compound  symmetry  case  functional  remark  substitutional energy [eV]
rhombohedral La6Ir2CoAu  R3, No. 146  platinum atom occupying an iridium lattice site (Pt_Ir) (next to 1 Co and 6 La), 1 in 6  PBEsol  -  -0.7
cubic IrO2  Pa-3, No. 205  zinc atom occupying an iridium lattice site (Zn_Ir), 1 in 16  PET-MAD-S 1.6 (machine-learned potential)  -  -0.4
monoclinic GeS2O8  C2/m, No. 12  chlorine atom occupying an oxygen lattice site (Cl_O) (site 3 of 3), 1 in 24  optPBE-vdW  doubtful: it includes the strain energy of another functional's geometry  2.3
CsRbOsO4  I-4  Ca substituting for Rb, 1 in 4  PET-OMat-S+D3(BJ) (machine-learned potential)  -  -1.7
trigonal La9In3O2  P-3m1, No. 164  tin atom occupying an indium lattice site (Sn_In) (site 2 of 2), 1 in 6  MS-PBEl  doubtful: it includes the strain energy of another functional's geometry  -0.5
Ir  -  substitutional chromium dopant (Cr_Ir), 1 in 27  MACE-MPA-0 (machine-learned potential)  -  -0.8
monoclinic Ti3CN2  P21/m, No. 11  germanium atom occupying a carbon lattice site (Ge_C), 1 in 4  PET-OMAD-S (machine-learned potential)  -  4.3
akimotoite (MgSiO3)  R-3  Cd substituting for Si, 1 in 8  r2SCAN+D3(BJ)-ATM  doubtful: it includes the strain energy of another functional's geometry  9.7
Y2Hf3Zn2  R3m  Ga substituting for Zn (next to 4 Hf, 4 Y and 3 Zn), 1 in 8  r²SCAN  -  -0.5
monoclinic MgHgZnS3  C2, No. 5  antimony atom occupying a mercury lattice site (Sb_Hg), 1 in 5  SevenNet-l3i5+D3(BJ) (machine-learned potential)  -  1.0
trigonal TaPtS2Se2  P3m1, No. 156  iron atom occupying a tantalum lattice site (Fe_Ta), 1 in 4  HSE06  doubtful: it includes the strain energy of another functional's geometry  2.3
Sr2MgAu4Ge3  C222  Ga substituting for Ge (4-fold site), 1 in 9  r²SCAN  -  -0.2